Calculations on Mg2Ag5Zn [Pbam, #55] with r2SCAN yield a spectral extent of optical hyperbolicity of 0.00 eV and an interband ε2 averaged over 800–2500 nm of 14.

Calculations on MoNi4Pd3 [I4/mmm, #139] with r2SCAN yield a NN Mo–Ni separation of 2.55 Å and a NN Ni–Pd separation of 2.55 Å.

Calculations on CsVOCl4 [C2, #5] with r2SCAN+rVV10 yield a formation energy from the elements of -1.9 eV atom⁻¹.

With r2SCAN+rVV10, we obtain for Sr2Ge2Bi [P4/mbm, #127] a plasma energy ħω_p of 3.46 eV, a Fermi-surface rms average of vF of 7.48 ×10⁵ m/s, a product of resistivity and mean free path of 31.5 ×10⁻¹⁶ Ω m², a lowest free-carrier plasma energy of 3.25 eV, an ωp,max of 3.86 eV and a ρ0λ along the best axis of 22.0 ×10⁻¹⁶ Ω m².